Calculated properties

r2SCAN+rVV10 gives a Pb9O4Br10(110) slab [P4/n, No. 85] (half a plane of PbBr termination above Br) a tensile surface stress averaged over directions of 0.1 N/m.